Computed values

According to r²SCAN+rVV10//rev-vdW-DF2, HN(CH₃)₂* → N(CH₃)₂* + H* on the Si-terminated CoSi₂(111) surface (remark: not checked against measurements) has a surface reaction energy ΔE, each adsorbate in its own cell of -0.17 eV.

At the RPBE//rev-vdW-DF2 level, the reaction NH3* + O* → NH2* + OH* on Al-terminated Al3Ti(110) (remark: not checked against measurements) shows a surface reaction energy ΔE, each adsorbate in its own cell of 0.27 eV.